DFT results

PET-MAD-S 1.6 (machine-learned potential) run on monoclinic Zr2N2S (space group C2/m), S-site Cl (ClS), doped at 1 in 7, biaxially strained by +2.4% in the (11-20) plane finished: substitution energy = -0.3 eV
SevenNet-0 (machine-learned potential) run on RbKCl2 (space group P4/mmm), Cu substituting for K, 1 in 8 finished: substitution energy = 3.6 eV
PBE run on fcc Ti, Hf substitutional (HfTi), sublattice concentration 1/27 (remark: doubtful: it includes the strain energy of another functional's geometry) finished: substitution energy = 0.2 eV
PBE run on Ta3AlC2 (space group P63/mmc), Ga substituting for Al, 1 in 8 (remark: doubtful: it includes the strain energy of another functional's geometry) finished: substitution energy = 0.1 eV
PET-OMat-S (machine-learned potential) run on rhombohedral InScO3 (space group R3c), In-site Ce (CeIn), sublattice concentration 1/8 finished: substitution energy = -4.7 eV
rev-vdW-DF2 run on IrTe2 (space group P-3m1), I substituting for Te, 1 in 18 (remark: doubtful: it includes the strain energy of another functional's geometry) finished: substitution energy = 0.0 eV
r2SCAN run on orthorhombic Ta2CN (space group Pmma), N-site O (ON), sublattice concentration 1/8 finished: substitution energy = -1.3 eV
MACE-MPA-0 (machine-learned potential) run on tetragonal Ni3Fe (space group I4/mmm), Ni-site Au (AuNi) (site 1 of 2), sublattice concentration 1/24 finished: substitution energy = 0.8 eV
r2SCAN+D3(BJ)-ATM run on Sb1 Te1 Th1 (space group P4/nmm), Ba substituting for Th, substitution level 1/8 (remark: doubtful: it includes the strain energy of another functional's geometry) finished: substitution energy = -0.9 eV
r2SCAN run on rhombohedral Ga3Al4P7 (space group R3m), Ga-site Cd (CdGa) (site 3 of 3), sublattice concentration 1/9 finished: substitution energy = 1.7 eV
PBEsol run on trigonal In2AlAs2Sb (space group P3m1), Sb-site Si (SiSb), ε_biaxial = -1.6%, strain plane (0001) in the ordered-cell basis, doping level 1/4 (remark: doubtful) finished: substitution energy = 0.5 eV
PBEsol run on Si2N2O (space group Cmc21), Sb substituting for Si, 1 in 12 (remark: doubtful: it includes the strain energy of another functional's geometry) finished: substitution energy = 5.9 eV
AM05 run on cubic Mo6IrPt (space group Pm-3), Pt-site Ag (AgPt), sublattice concentration 1/4 (remark: doubtful: it includes the strain energy of another functional's geometry) finished: substitution energy = 2.0 eV
SevenNet-0 (machine-learned potential) run on Pb3BrI5 (space group P3m1), Se substituting for I (site 1 of 5), 1 in 20 (remark: doubtful: it includes the strain energy of another functional's geometry) finished: substitution energy = 1.2 eV
PBEsol run on Ge5Si3 (space group R3m), P substituting for Si (site 1 of 3), 1 in 12 (remark: doubtful) finished: substitution energy = 0.4 eV
LDA run on orthorhombic Mo5B2Si (space group Fmmm), Si-site Ga (GaSi), sublattice concentration 1/4 (remark: doubtful: it includes the strain energy of another functional's geometry) finished: substitution energy = 0.8 eV